DFT results

Compound	Case	Theory	Remark	Result
α-cristobalite SiO₂(101) surface with 2.4 OSi(CH3)3 and 2.4 OH groups per nm²	C atom (in C4H8O; bonded to H, O and C, and to C of the surface) of reacted butanal (turned into C5H11O (with CH3 from the slab, on Si)), 0.61 nm⁻² coverage	HSE06 ΔSCF on r²SCAN+rVV10 geometries	its lab check passed, but had no case like this; one of several forms of this termination; other products may be lower	C 1s XPS binding energy referred to the vacuum level of the surface before adsorption and calibrated to a single measured peak 291.14 eV
a-HfO₂ (6.7 OH/nm²)	C atom (bonded to H, 2 C and Hf; one of 5 alike) of intact adsorbed HfCp(NMe2)3, 0.84 nm⁻² coverage	PBEsol ΔSCF on r²SCAN+rVV10 geometries	its lab check passed, but had no case like this; one small patch, and a learned potential made the glass; at best metastable, as a reacted form is lower; a bond of the surface opens	C 1s XPS binding energy referred to the vacuum level of the surface before adsorption and calibrated to a single measured peak 289.28 eV
pristine RuAl (110) facet	C atom (bonded to 2 H, C and Al, and to Ru of the surface; C-C 1.53 Å, C-Al 2.20 Å, C-surface Ru 2.32 Å) of intact adsorbed AlEt3, 1.00 nm⁻² coverage	PBEsol ΔSCF on r²SCAN+rVV10 geometries	its lab check passed, but had no case like this	C 1s XPS peak position on a Fermi-referenced binding-energy scale calibrated with one measured line 284.20 eV
bare α-Al2O3(0001)	C atom (in C6H18N3Zr; bonded to 3 H and N; C-N 1.45 Å) of reacted ZrCp(NMe2)3 (split into C6H18N3Zr (on Al and O) and C5H5 (on Al)), coverage 0.73 per nm²	PBEsol ΔSCF on r²SCAN+rVV10 geometries	its lab check passed, but had no case like this; other products may be lower	C 1s XPS binding energy referred to the vacuum level of the surface before adsorption and calibrated to a single measured peak 290.04 eV
Ru(0001) with a quarter monolayer of atomic oxygen adsorbed at hcp hollows in a (2×2) arrangement	C atom (bonded to O and Ru, and to 3 Ru of the surface; one of 2 alike) of intact adsorbed RuCpEt(CO)2, 0.99 nm⁻² coverage	PBEsol ΔSCF on r²SCAN+rVV10 geometries	its lab check passed, but had no case like this; at best metastable, as a reacted form is lower	C 1s XPS peak position on a Fermi-referenced binding-energy scale calibrated with one measured line 285.66 eV
bare (110)-oriented molybdenum surface	C atom (bonded to H, 2 C and Hf; one of 5 alike) of intact adsorbed HfCp(NMe2)3, 0.89 nm⁻² coverage	r²SCAN ΔSCF on r²SCAN+rVV10 geometries	its lab check passed, but had no case like this; the hole is probably overscreened in this small cell; a charge-transfer final state, so the main line may lie higher	C 1s XPS peak position on a Fermi-referenced binding-energy scale calibrated with one measured line 285.32 eV
bare Rh(111)	C atom (in C6H18N3Si; bonded to 3 H and N; C-N 1.45 Å) of reacted SiH(NMe2)3 (split into C6H18N3Si (on Rh) and H (on Rh)), coverage 1.01 per nm²	PBEsol ΔSCF on r²SCAN+rVV10 geometries	its lab check passed, but had no case like this; other products may be lower; the hole is probably overscreened in this small cell	C 1s XPS peak position on a Fermi-referenced binding-energy scale calibrated with one measured line 285.33 eV
bare Si(100), with buckled dimers (p(2×2))	C atom (bonded to H and 2 C; one of 4 alike) of intact adsorbed MgCp2, coverage 0.85 per nm²	r²SCAN ΔSCF on r²SCAN+rVV10 geometries	its lab check passed, but had no case like this; partly dissociated, with a bond stretched by over 18%; less sure, as electrons probably drifted into a level that the hole pulls down	C 1s XPS binding energy referred to the vacuum level of the surface before adsorption and calibrated to a single measured peak 289.34 eV